Calculated properties

According to r²SCAN, Al4RhRu3 [P4/mmm, no. 123] (ordered P4/mmm structure with 33% unlike-atom pairs) has a relative energy vs. Im-3m ordering of -2.408 meV/atom.